## rhombohedral KAgF₂ (space group R3̄m, No. 166)
LDA results
remark: doubtful: it relaxed to a cell whose proportions differ from the given one's by over 8%
formation energy: -1.90 eV per atom

## monoclinic AgInSeTe (space group Cc, No. 9)
LDA results
formation energy: -0.28 eV per atom

## trigonal SrMgZn₂Ge₂ (space group P3̄m1, No. 164)
SCAN results
formation energy: -0.38 eV per atom

## HgZnC4N4S4 (space group I-4)
r2SCAN+SOC results
formation energy: 0.05 eV per atom

## hexagonal SrHSI (space group P6₃mc, No. 186)
PBEsol results
formation energy: -1.34 eV per atom

## orthorhombic Sc₃Te (space group Cmcm, No. 63)
rMS-RPBEl results
remark: doubtful: it includes the strain energy of another functional's geometry
formation energy: -0.63 eV per atom

## monoclinic ZrPt₂S₅Se (space group Cm, No. 8)
HSE06 results
remark: doubtful: it includes the strain energy of another functional's geometry
formation energy: -0.81 eV per atom

## rhombohedral Lu₂CoNi₃ (space group R3̄m, No. 166)
r2SCAN results
formation energy: -0.38 eV per atom